{"compound": "NiPt2Co3Pd2", "space_group": "I-4m2", "system": "(100) plane strained biaxially by +1.5%", "method": "BEEF-vdW", "net spin moment [Bohr magnetons per atom]": 0.98}